{"compound": "HfZrO4", "space_group": "P-1", "system": "Ge on Hf's site, an ordered alloy", "method": "r2SCAN with HSE06 band edges", "highest thermodynamically stable charge state [e]": 2, "lowest stable net charge [e]": -2}
{"compound": "rhombohedral AlLaO3", "system": "carbon atom occupying an aluminum lattice site (CAl)", "method": "DD-RSH-CAM", "remark": "a further charge may be stable; this method missed its lab check", "highest thermodynamically stable charge state [e]": 1, "lowest stable net charge [e]": -1}
{"compound": "2H-Se2W", "system": "tantalum interstitial defect (Ta_i)", "method": "DD-RSH-CAM", "remark": "a lower state may be missing; a further charge may be stable; this method missed its lab check", "highest thermodynamically stable charge state [e]": 2}
{"compound": "zincblende GeSi", "system": "cobalt atom occupying a germanium lattice site (CoGe)", "method": "DD-RSH-CAM", "remark": "this method missed its lab check", "highest thermodynamically stable charge state [e]": 0.00}
{"compound": "3C-CSi", "system": "titanium atom occupying a carbon lattice site (TiC)", "method": "r2SCAN with HSE06 band edges", "remark": "a charge may not be stable; this method missed its lab check", "highest thermodynamically stable charge state [e]": 3}
{"compound": "alpha-GeTe", "system": "silver atom occupying a germanium lattice site (AgGe)", "method": "DD-RSH-CAM", "remark": "this method missed its lab check", "highest thermodynamically stable charge state [e]": 0.00, "lowest stable net charge [e]": -1}
{"compound": "alpha-quartz GeO2", "system": "zirconium atom occupying a germanium lattice site (ZrGe)", "method": "DD-RSH-CAM", "remark": "the carriers may be the host's own; a charge may not be stable", "highest thermodynamically stable charge state [e]": 2}
{"compound": "wurtzite AlN", "space_group": "P63mc, No. 186", "system": "erbium atom occupying an aluminum lattice site (ErAl)", "method": "DD-RSH-CAM", "highest thermodynamically stable charge state [e]": 1, "lowest stable net charge [e]": 0.00}
{"compound": "zircon (O4SiZr)", "system": "aluminum atom occupying a silicon lattice site (AlSi)", "method": "r2SCAN with HSE06 band edges", "remark": "a further charge may be stable; this method missed its lab check", "highest thermodynamically stable charge state [e]": 0.00, "lowest stable net charge [e]": -1}
{"compound": "GaSb-I", "system": "fluorine atom occupying an antimony lattice site (FSb)", "method": "r2SCAN+rVV10 with HSE06 band edges", "highest thermodynamically stable charge state [e]": 0.00, "lowest stable net charge [e]": -2}
{"compound": "rhombohedral AlF3", "system": "zinc atom occupying an aluminum lattice site (ZnAl)", "method": "DD-RSH-CAM", "remark": "a lower state may be missing; a further charge may be stable; this method missed its lab check", "highest thermodynamically stable charge state [e]": 1, "lowest stable net charge [e]": -1}
{"compound": "alpha-Si3N4", "space_group": "P31c", "system": "H on N's site, on the 2a site with 3 Si neighbours at a mean 1.73 Å", "method": "DD-RSH-CAM", "remark": "a further charge may be stable", "highest thermodynamically stable charge state [e]": 2}
{"compound": "wurtzite InN", "space_group": "P63mc", "system": "Ge on In's site", "method": "r2SCAN with HSE06 band edges", "remark": "a further charge may be stable; this method missed its lab check", "highest thermodynamically stable charge state [e]": 1, "lowest stable net charge [e]": 0.00}
{"compound": "Al3N4Y", "space_group": "Cm, No. 8", "system": "boron interstitial defect (B_i), alloy with an ordered atomic arrangement", "method": "DD-RSH-CAM", "remark": "a lower state may be missing; the guest may have taken a host atom's site; this method missed its lab check", "highest thermodynamically stable charge state [e]": 3}
{"compound": "cuprite (Cu2O)", "system": "lithium interstitial defect (Li_i)", "method": "r2SCAN with HSE06 band edges", "remark": "a lower state may be missing; a further charge may be stable", "highest thermodynamically stable charge state [e]": 1, "lowest stable net charge [e]": 0.00}
{"compound": "CuAu-ordered AlAs2Ga", "system": "tungsten atom occupying a gallium lattice site (WGa), alloy with an ordered atomic arrangement", "method": "HSE06", "highest thermodynamically stable charge state [e]": 1}
{"compound": "MgO", "space_group": "Fm-3m", "system": "Au on Mg's site", "method": "DD-RSH-CAM", "remark": "a further charge may be stable; this method missed its lab check", "highest thermodynamically stable charge state [e]": 3}
{"compound": "alpha-Al2O3", "space_group": "R-3c", "system": "interstitial Mn", "method": "HSE06", "remark": "a lower state may be missing; a further charge may be stable; this method missed its lab check", "highest thermodynamically stable charge state [e]": 4, "lowest stable net charge [e]": -2}
{"compound": "polar orthorhombic O2Zr", "system": "hydrogen interstitial defect (H_i)", "method": "r2SCAN with HSE06 band edges", "remark": "a lower state may be missing", "highest thermodynamically stable charge state [e]": 1, "lowest stable net charge [e]": -1}
{"compound": "C", "space_group": "Fd-3m", "system": "Ru on C's site", "method": "HSE06", "highest thermodynamically stable charge state [e]": 1, "lowest stable net charge [e]": -1}
{"compound": "zincblende InP", "system": "beryllium atom occupying an indium lattice site (BeIn)", "method": "r2SCAN+rVV10 with HSE06 band edges", "remark": "this method missed its lab check", "highest thermodynamically stable charge state [e]": 0.00, "lowest stable net charge [e]": -1}
{"compound": "cubic O3SrTi", "space_group": "Pm-3m, No. 221", "system": "nitrogen atom occupying an oxygen lattice site (NO)", "method": "r2SCAN with HSE06 band edges", "remark": "a further charge may be stable; this method missed its lab check", "highest thermodynamically stable charge state [e]": 3, "lowest stable net charge [e]": -1}
{"compound": "zinc-blende ZnSe", "space_group": "F-43m", "system": "Sb on Se's site", "method": "HSE06", "remark": "not checked against measurements", "highest thermodynamically stable charge state [e]": 1, "lowest stable net charge [e]": -1}
{"compound": "sinoite (N2OSi2)", "system": "tantalum interstitial defect (Ta_i)", "method": "HSE06", "remark": "a lower state may be missing; a charge may not be stable; the carriers may be the host's own; this method missed its lab check", "highest thermodynamically stable charge state [e]": 4}